SiOCH, modeled as methylated amorphous SiO2 with 2.8 Si-CH3 and 1.4 OH per nm², reaction O-H* + B2H6 → O-BH2* + BH3* + H2 (with further changes of bonds), lateral cell area: 1.45 nm² / ωB97M-V//r2SCAN+rVV10 (remark: r2SCAN+rVV10 missed its lab check on barriers; one patch of a glass that a learned potential made; other bonds change too; the slab may have a lower form) / barrier height measured from the adsorbed state: 1.16 eV / ΔE‡ relative to the separated reactants: 0.71 eV
Si(111), with one OH on each top Si atom, reaction O-H* + MoO2Cl2 → O-MoO2Cl* + HCl (first ligand exchange), 1.15 nm² slab cell / HSE06-D3(BJ)//r2SCAN+rVV10 with a ωB97M-V cluster correction (remark: r2SCAN+rVV10 missed its lab check on barriers) / ΔE‡ (from the adsorbed state): 0.98 eV / ΔETS with reactants at infinite separation as reference: -0.07 eV / Ea,rev (from adsorbed products): 0.83 eV / overall kinetic barrier for reaction and desorption (largest cumulative climb between any state and a later one): 0.98 eV
otherwise H-covered Ge/Si(001)-(2×1) with 1 ML Ge, reaction GeH2* → Ge* + H2(g) (elimination from an adsorbed fragment; the group's H leaves with one of its own H atoms) bridging neighbouring atoms of two dimers in one row (Ge and Ge), 2.36 nm² slab cell / RPBE//r2SCAN+rVV10 (remark: not checked against measurements; a lower path may exist) / energy barrier: 1.50 eV / Ea,rev (from adsorbed products): 1.24 eV
(0001) face of beta-Si3N4 carrying 6.0 OH and 6.0 NH groups per square nanometer, etch step (*N)SiF3 + HF(g) + NH3(g) → *NH + NH3(g) + SiF4(g) (HF breaking the last Si-N back bond, with NH3 as the proton's relay; once the site has reacted with 2 HF), periodic slab with a lateral area of 1.50 nm² / r2SCAN+rVV10 (remark: this method missed its lab check on barriers; a lower adsorbed state, with the proton already passed, may exist; a proton is already shared or passed in the adsorbed state; the surface is metastable, as it has a lower form) / barrier height ΔE‡ above the adsorbed pre-reaction complex: 1.18 eV